copper germanium sulfide (Cu2GeS3) (Cmc21), at 300 K
functional: DFT-r2SCAN
lattice contribution to the thermal conductivity along a within one grain of size 100 nm: 2.8 W m-1 K-1
grain-interior phonon thermal conductivity parallel to b at 100 nm grain size: 2.7 W m-1 K-1
intragranular κ_lat along the c axis (grain size 100 nm): 3.1 W m-1 K-1

Sr2HfSnO6 (P21/c), at 300 K
functional: DFT-r2SCAN
lattice contribution to the thermal conductivity along a within one grain of size 100 nm: 3.4 W m-1 K-1
grain-interior phonon thermal conductivity parallel to b at 100 nm grain size: 3.4 W m-1 K-1
intragranular κ_lat along the c axis (grain size 100 nm): 3.3 W m-1 K-1